Relaxed structures from a DFT study of Au on Ga's site at the As core of the Lomer edge dislocation in GaAs (F-43m)

They can include metastable forms and reference structures, such as a clean host or a free molecule. Learned potentials proposed many of the starting structures, and made any amorphous part.

The defect in the dipole's cell (As280AuGa279), relaxed in r2SCAN:
560
Lattice="19.9079 -20.1493 -2.0116 19.9108 20.1493 1.9971 0 0 16.0337" pbc="T T T"
Ga 19.956 -17.999 -0.01
As 22.051 -16.562 -0.012
As 18.087 -16.494 -0.011
Ga 24.449 -12.283 -0.011
Ga 20.46 -12.244 -0.012
Ga 16.559 -12.14 -0.01
Ga 12.638 -11.978 -0.007
As 26.521 -10.885 -0.009
As 18.544 -10.751 -0.01
As 22.469 -10.81 -0.011
As 10.619 -10.671 -0.005
As 14.645 -10.675 -0.01
Ga 8.62 -6.674 -0.001
Ga 12.605 -6.675 -0.009
Ga 16.516 -6.562 -0.01
Ga 20.394 -6.473 -0.01
Ga 24.419 -6.457 -0.009
Ga 28.535 -6.363 -0.033
Ga 32.521 -6.362 -0.034
As 10.616 -5.368 -0.004
As 6.714 -5.226 -0.001
As 14.515 -5.225 -0.006
As 18.372 -5.036 -0.007
As 22.338 -5.025 -0.006
As 26.388 -4.972 0.003
As 34.668 -4.974 -0.001
As 30.527 -4.855 0.022
Ga 9.391 -1.245 -0.005
Ga 11.825 -1.247 -0.001
Ga 5.547 -0.823 -0.003
Ga 15.676 -0.823 -0.004
Ga 1.537 -0.739 -0.002
Ga 19.694 -0.739 -0.006
Ga 23.734 -0.691 -0.003
Ga 37.322 -0.691 -0.011
Ga 27.787 -0.638 0.034
Ga 33.277 -0.634 0.024
As 19.559 -19.396 1.994
Ga 18.306 -15.087 1.994
Ga 22.27 -15.14 1.992
As 20.341 -13.665 1.993
As 24.356 -13.74 1.992
As 16.481 -13.515 1.994
Ga 18.552 -9.358 1.994
Ga 22.483 -9.361 1.993
Ga 26.532 -9.38 1.993
Ga 30.527 -9.386 1.994
Ga 10.616 -9.329 1.999
Ga 14.642 -9.331 1.994
As 8.605 -8.015 2.004
As 12.632 -8.016 1.996
As 16.593 -7.931 1.995
As 20.489 -7.898 1.995
As 24.485 -7.924 1.994
As 28.524 -7.861 1.994
Ga 10.606 -4.037 2
Ga 6.832 -3.865 2.005
Ga 14.388 -3.865 1.996
Ga 18.167 -3.624 1.996
Ga 22.138 -3.588 1.996
Ga 26.251 -3.476 1.995
Ga 34.81 -3.48 1.992
Au 30.549 -3.222 1.994
As 8.784 -2.522 1.997
As 12.437 -2.522 2.006
As 5.113 -2.215 2.001
As 16.113 -2.213 2.001
As 20.048 -2.143 1.998
As 24.05 -2.11 1.997
As 37.004 -2.11 1.989
As 28.22 -2.014 1.996
As 32.849 -2.006 1.99
Ga 8.188 1.906 1.999
Ga 13.033 1.904 2.004
Ga 4.06 2.099 2.001
Ga 17.169 2.096 2.002
Ga 21.187 2.148 2
Ga 25.116 2.215 1.998
Ga 35.943 2.218 1.988
Ga 28.8 2.667 1.993
Ga 32.259 2.668 1.992
As 10.615 3.1 2.002
As 6.247 3.462 1.998
As 14.983 3.456 2.006
As 19.091 3.581 2.004
As 23.06 3.652 2.001
As 26.776 3.931 1.996
As 34.282 3.933 1.99
As 30.529 4.275 1.993
Ga 8.609 7.721 2.001
Ga 12.627 7.721 2.002
Ga 16.693 7.862 2.005
Ga 20.685 7.9 2.003
Ga 24.587 8.007 1.999
Ga 28.51 8.17 1.995
As 10.618 9.241 2.003
As 14.624 9.262 2.004
As 18.675 9.334 2.003
As 22.601 9.394 2.001
As 26.503 9.473 1.998
Ga 24.624 13.585 1.999
Ga 16.73 13.691 2.001
Ga 20.75 13.673 2
As 18.807 15.123 2
As 22.77 15.11 1.998
Ga 19.954 -18 3.998
As 22.049 -16.563 3.996
As 18.086 -16.495 4.001
Ga 24.449 -12.283 3.995
Ga 20.459 -12.245 3.997
Ga 16.558 -12.141 3.998
Ga 12.637 -11.978 4.001
As 26.521 -10.885 3.995
As 18.543 -10.751 3.998
As 22.469 -10.81 3.996
As 10.619 -10.67 4.004
As 14.645 -10.675 3.999
Ga 8.62 -6.673 4.008
Ga 12.605 -6.675 3.999
Ga 16.516 -6.562 3.999
Ga 20.394 -6.473 3.999
Ga 24.418 -6.456 3.997
Ga 28.535 -6.363 4.021
Ga 32.521 -6.362 4.019
As 10.616 -5.367 4.005
As 6.714 -5.226 4.008
As 14.515 -5.225 4.002
As 18.372 -5.035 4
As 22.338 -5.024 3.998
As 26.388 -4.972 3.986
As 34.668 -4.974 3.985
As 30.526 -4.854 3.965
Ga 9.392 -1.245 4.004
Ga 11.825 -1.247 4.008
Ga 5.547 -0.823 4.006
Ga 15.676 -0.823 4.004
Ga 1.538 -0.739 4.006
Ga 19.694 -0.739 4.002
Ga 23.734 -0.691 3.997
Ga 37.322 -0.691 3.989
Ga 27.786 -0.637 3.957
Ga 33.275 -0.634 3.957
As 7.746 0.522 4.002
As 13.481 0.518 4.011
As 3.677 0.696 4.004
As 17.554 0.693 4.007
As 21.584 0.752 4.005
As 25.606 0.847 4.008
As 35.453 0.85 3.999
As 29.282 1.326 3.996
As 31.775 1.326 3.994
Ga 10.617 4.635 4.006
Ga 6.413 4.909 4.003
Ga 14.818 4.905 4.008
Ga 18.872 5.005 4.008
Ga 22.84 5.059 4.006
Ga 26.681 5.301 3.999
Ga 34.378 5.302 3.993
Ga 30.53 5.572 3.995
As 8.586 6.21 4.005
As 12.648 6.209 4.006
As 16.786 6.403 4.009
As 20.804 6.478 4.008
As 24.666 6.632 4.003
As 28.52 6.839 3.999
As 32.539 6.839 3.995
Ga 14.614 10.768 4.006
Ga 18.663 10.784 4.007
Ga 22.592 10.788 4.005
Ga 26.502 10.818 4.003
As 16.662 12.222 4.005
As 20.655 12.247 4.004
As 24.551 12.216 4.003
As 12.622 12.288 4.005
Ga 22.972 16.524 4.002
Ga 19.008 16.561 4.002
As 21.095 18.006 3.999
As 19.546 -19.4 6.001
Ga 18.304 -15.089 6.005
Ga 22.267 -15.141 6
As 20.339 -13.666 6.002
As 24.354 -13.742 5.998
As 16.48 -13.515 6.003
Ga 18.551 -9.358 6.002
Ga 22.48 -9.363 6
Ga 26.517 -9.404 6.009
Ga 10.616 -9.329 6.007
Ga 14.641 -9.33 6.002
As 8.605 -8.015 6.012
As 12.631 -8.015 6.005
As 16.592 -7.93 6.004
As 20.488 -7.898 6.003
As 24.482 -7.928 5.999
As 28.511 -7.898 6.006
Ga 10.605 -4.037 6.008
Ga 6.829 -3.864 6.013
Ga 14.39 -3.864 6.005
Ga 18.174 -3.624 6.004
Ga 22.153 -3.593 6
Ga 26.254 -3.524 5.989
Ga 34.805 -3.523 5.986
Ga 30.529 -3.441 5.97
As 8.782 -2.522 6.005
As 12.438 -2.523 6.015
As 5.107 -2.216 6.009
As 16.118 -2.214 6.008
As 20.06 -2.145 6.005
As 24.075 -2.114 5.999
As 36.98 -2.114 5.993
As 28.239 -2.024 5.981
As 32.818 -2.026 5.978
Ga 8.187 1.906 6.007
Ga 13.034 1.904 6.013
Ga 4.058 2.098 6.009
Ga 17.171 2.095 6.011
Ga 21.19 2.147 6.009
Ga 25.119 2.214 6.007
Ga 35.942 2.217 5.997
Ga 28.798 2.672 5.988
Ga 32.262 2.671 5.986
As 10.615 3.1 6.009
As 6.245 3.462 6.006
As 14.985 3.455 6.014
As 19.094 3.58 6.013
As 23.062 3.65 6.013
As 26.775 3.934 6.005
As 34.284 3.934 5.999
As 30.529 4.276 6
Ga 8.609 7.721 6.009
Ga 12.627 7.721 6.01
Ga 16.694 7.862 6.011
Ga 20.685 7.9 6.012
Ga 24.588 8.007 6.008
Ga 28.51 8.171 6.003
As 10.618 9.241 6.007
As 14.624 9.262 6.008
As 18.675 9.334 6.011
As 22.601 9.394 6.009
As 26.503 9.474 6.007
Ga 24.624 13.585 6.008
Ga 16.73 13.691 6.007
Ga 20.75 13.674 6.008
As 18.807 15.123 6.003
As 22.77 15.11 6.005
Ga 19.947 -18.004 8.006
As 22.043 -16.567 8.003
As 18.073 -16.506 8.005
Ga 24.443 -12.292 8.006
Ga 20.459 -12.244 8.005
Ga 16.557 -12.14 8.007
Ga 12.637 -11.977 8.01
As 26.515 -10.9 8.008
As 18.543 -10.751 8.006
As 22.468 -10.81 8.004
As 10.619 -10.669 8.012
As 14.644 -10.674 8.007
Ga 8.62 -6.673 8.016
Ga 12.605 -6.674 8.008
Ga 16.517 -6.562 8.007
Ga 20.393 -6.475 8.006
Ga 24.405 -6.47 8.004
Ga 28.487 -6.397 8.005
Ga 32.571 -6.398 8.004
As 10.616 -5.367 8.013
As 6.714 -5.226 8.016
As 14.516 -5.225 8.011
As 18.373 -5.035 8.009
As 22.338 -5.025 8.006
As 26.376 -4.978 8.002
As 34.679 -4.979 8
As 30.529 -4.872 8.016
Ga 9.391 -1.244 8.012
Ga 11.826 -1.247 8.016
Ga 5.542 -0.824 8.014
Ga 15.68 -0.824 8.012
Ga 1.528 -0.742 8.014
Ga 19.704 -0.742 8.01
Ga 23.749 -0.702 8.005
Ga 37.308 -0.701 7.997
Ga 27.839 -0.644 7.99
Ga 33.221 -0.642 7.985
As 7.742 0.52 8.009
As 13.483 0.517 8.018
As 3.669 0.694 8.012
As 17.561 0.691 8.014
As 21.598 0.747 8.011
As 25.634 0.825 8.007
As 35.424 0.826 7.996
As 29.285 1.341 8.002
As 31.773 1.342 8
Ga 10.617 4.632 8.014
Ga 6.411 4.907 8.011
Ga 14.82 4.903 8.017
Ga 18.874 5.003 8.016
Ga 22.842 5.057 8.017
Ga 26.683 5.303 8.007
Ga 34.376 5.304 8.001
Ga 30.53 5.572 8.004
As 8.585 6.207 8.012
As 12.649 6.205 8.013
As 16.788 6.402 8.016
As 20.806 6.477 8.017
As 24.667 6.633 8.012
As 28.521 6.84 8.008
As 32.538 6.84 8.003
Ga 10.62 10.742 8.02
Ga 14.629 10.745 8.02
Ga 18.666 10.783 8.014
Ga 22.593 10.788 8.014
Ga 26.503 10.819 8.011
As 16.664 12.218 8.01
As 20.656 12.247 8.012
As 24.552 12.216 8.012
As 12.635 12.252 8.016
Ga 22.964 16.523 8.009
Ga 18.993 16.555 8.007
As 21.082 18.004 8.006
As 19.546 -19.4 10.011
Ga 18.303 -15.089 10.006
Ga 22.264 -15.145 10.008
As 20.338 -13.667 10.006
As 24.35 -13.748 10.008
As 16.479 -13.515 10.01
Ga 18.551 -9.358 10.01
Ga 22.477 -9.366 10.01
Ga 26.513 -9.405 10.01
Ga 10.616 -9.329 10.016
Ga 14.641 -9.33 10.011
As 8.605 -8.014 10.021
As 12.631 -8.015 10.013
As 16.592 -7.93 10.012
As 20.488 -7.898 10.011
As 24.48 -7.93 10.011
As 28.515 -7.892 10.01
Ga 10.606 -4.036 10.017
Ga 6.828 -3.864 10.022
Ga 14.391 -3.864 10.013
Ga 18.176 -3.624 10.013
Ga 22.155 -3.596 10.013
Ga 26.248 -3.53 10.011
Ga 34.81 -3.531 10.009
Ga 30.532 -3.392 10.01
As 8.782 -2.521 10.014
As 12.438 -2.522 10.023
As 5.106 -2.216 10.018
As 16.12 -2.214 10.017
As 20.063 -2.145 10.015
As 24.078 -2.116 10.013
As 36.976 -2.116 10.006
As 28.238 -2.025 10.012
As 32.82 -2.024 10.008
Ga 8.184 1.904 10.015
Ga 13.037 1.902 10.02
Ga 4.053 2.096 10.017
Ga 17.175 2.093 10.018
Ga 21.197 2.143 10.016
Ga 25.136 2.199 10.015
Ga 35.922 2.201 10.004
Ga 28.797 2.672 10.01
Ga 32.262 2.673 10.009
As 10.615 3.097 10.017
As 6.242 3.459 10.013
As 14.988 3.453 10.021
As 19.099 3.577 10.019
As 23.074 3.64 10.018
As 26.775 3.933 10.013
As 34.282 3.935 10.007
As 30.529 4.276 10.009
Ga 8.606 7.71 10.019
Ga 12.63 7.71 10.02
Ga 16.7 7.854 10.022
Ga 20.686 7.9 10.02
Ga 24.589 8.008 10.016
Ga 28.511 8.172 10.012
As 10.618 9.227 10.019
As 14.63 9.248 10.021
As 18.676 9.333 10.019
As 22.602 9.394 10.018
As 26.503 9.475 10.015
Ga 24.624 13.585 10.017
Ga 16.743 13.679 10.015
Ga 20.751 13.672 10.016
As 18.807 15.123 10.013
As 22.769 15.111 10.014
Ga 19.953 -18.001 12.015
As 22.047 -16.565 12.013
As 18.085 -16.495 12.009
Ga 24.443 -12.292 12.01
Ga 20.457 -12.246 12.012
Ga 16.558 -12.141 12.015
Ga 12.637 -11.978 12.018
As 26.515 -10.899 12.011
As 18.543 -10.752 12.014
As 22.467 -10.812 12.013
As 10.619 -10.67 12.02
As 14.645 -10.675 12.015
Ga 8.62 -6.673 12.025
Ga 12.605 -6.674 12.017
Ga 16.517 -6.562 12.015
Ga 20.393 -6.475 12.016
Ga 24.405 -6.47 12.017
Ga 28.487 -6.397 12.016
Ga 32.571 -6.398 12.015
As 10.616 -5.367 12.022
As 6.714 -5.226 12.025
As 14.516 -5.225 12.019
As 18.373 -5.035 12.018
As 22.338 -5.025 12.018
As 26.376 -4.978 12.02
As 34.68 -4.979 12.018
As 30.529 -4.872 12.004
Ga 9.391 -1.244 12.02
Ga 11.826 -1.247 12.025
Ga 5.542 -0.824 12.023
Ga 15.681 -0.824 12.021
Ga 1.528 -0.742 12.024
Ga 19.704 -0.742 12.02
Ga 23.749 -0.702 12.023
Ga 37.308 -0.7 12.014
Ga 27.839 -0.644 12.034
Ga 33.221 -0.642 12.03
As 7.742 0.521 12.018
As 13.483 0.517 12.027
As 3.669 0.694 12.021
As 17.561 0.691 12.024
As 21.597 0.747 12.021
As 25.634 0.824 12.023
As 35.424 0.826 12.013
As 29.285 1.341 12.018
As 31.774 1.342 12.017
Ga 10.617 4.627 12.022
Ga 6.409 4.903 12.019
Ga 14.822 4.899 12.024
Ga 18.877 5 12.023
Ga 22.843 5.056 12.019
Ga 26.683 5.302 12.018
Ga 34.375 5.304 12.012
Ga 30.53 5.572 12.015
As 8.584 6.2 12.021
As 12.65 6.199 12.023
As 16.792 6.395 12.025
As 20.806 6.476 12.022
As 24.668 6.632 12.019
As 28.521 6.84 12.015
As 32.538 6.84 12.011
Ga 10.62 10.735 12.022
Ga 14.634 10.743 12.022
Ga 18.668 10.779 12.023
Ga 22.593 10.788 12.022
Ga 26.503 10.819 12.02
As 16.666 12.217 12.021
As 20.656 12.247 12.021
As 24.552 12.216 12.02
As 12.632 12.256 12.021
Ga 22.963 16.523 12.019
Ga 18.991 16.553 12.019
As 21.079 18.003 12.016
As 19.558 -19.396 14.019
Ga 18.306 -15.087 14.017
Ga 22.269 -15.141 14.017
As 20.341 -13.666 14.017
As 24.355 -13.741 14.018
As 16.481 -13.515 14.019
Ga 18.551 -9.359 14.018
Ga 22.479 -9.364 14.018
Ga 26.517 -9.404 14.012
Ga 10.616 -9.33 14.025
Ga 14.641 -9.331 14.019
As 8.605 -8.015 14.029
As 12.631 -8.016 14.021
As 16.592 -7.931 14.02
As 20.488 -7.898 14.02
As 24.482 -7.929 14.022
As 28.511 -7.898 14.015
Ga 10.606 -4.036 14.025
Ga 6.829 -3.864 14.03
Ga 14.39 -3.864 14.021
Ga 18.174 -3.624 14.022
Ga 22.153 -3.593 14.025
Ga 26.254 -3.524 14.034
Ga 34.806 -3.524 14.031
As 8.783 -2.521 14.022
As 12.438 -2.522 14.032
As 5.107 -2.215 14.027
As 16.118 -2.214 14.026
As 20.06 -2.145 14.025
As 24.075 -2.114 14.027
As 36.98 -2.114 14.019
As 28.239 -2.024 14.043
As 32.818 -2.025 14.038
Ga 8.186 1.905 14.024
Ga 13.035 1.902 14.029
Ga 4.057 2.097 14.025
Ga 17.172 2.094 14.027
Ga 21.19 2.146 14.024
Ga 25.119 2.214 14.023
Ga 35.942 2.217 14.012
Ga 28.798 2.671 14.032
Ga 32.262 2.672 14.032
As 10.615 3.097 14.027
As 6.244 3.46 14.024
As 14.986 3.453 14.031
As 19.094 3.579 14.029
As 23.062 3.65 14.022
As 26.775 3.933 14.021
As 34.284 3.934 14.014
As 30.529 4.276 14.018
Ga 8.606 7.71 14.024
Ga 12.63 7.71 14.025
Ga 16.7 7.854 14.026
Ga 20.687 7.898 14.027
Ga 24.588 8.007 14.024
Ga 28.51 8.171 14.02
As 10.618 9.227 14.025
As 14.63 9.248 14.024
As 18.677 9.332 14.028
As 22.602 9.394 14.026
As 26.503 9.474 14.023
Ga 24.624 13.585 14.025
Ga 16.743 13.678 14.027
Ga 20.751 13.672 14.025
As 18.807 15.123 14.025
As 22.769 15.111 14.023
Ga 30.529 -3.441 14.051
As 7.745 0.522 16.027
As 13.481 0.518 16.036
As 3.676 0.696 16.03
As 17.554 0.693 16.032
As 21.584 0.752 16.029
As 25.607 0.847 16.022
As 35.453 0.851 16.011
As 29.283 1.325 16.025
As 31.776 1.326 16.024
Ga 10.617 4.632 16.03
Ga 6.411 4.907 16.028
Ga 14.819 4.903 16.034
Ga 18.872 5.004 16.033
Ga 22.84 5.059 16.029
Ga 26.681 5.301 16.026
Ga 34.377 5.302 16.02
Ga 30.53 5.572 16.023
As 8.586 6.207 16.031
As 12.648 6.206 16.033
As 16.787 6.402 16.035
As 20.804 6.478 16.032
As 24.667 6.632 16.028
As 28.52 6.839 16.024
As 32.539 6.839 16.019
Ga 10.62 10.741 16.024
Ga 14.63 10.745 16.024
Ga 18.666 10.782 16.032
Ga 22.593 10.787 16.03
Ga 26.503 10.818 16.028
As 16.664 12.218 16.032
As 20.656 12.247 16.029
As 24.552 12.215 16.028
As 12.635 12.251 16.027
Ga 22.964 16.523 16.028
Ga 18.993 16.556 16.031
As 21.082 18.004 16.026
